DFT results

Crystal	Symmetry	System	Method	Work function [eV]
zirconium nickel silicide (ZrNiSi2)	Pmn2_1	(100) face, 7.7 Å slab	LDA	4.29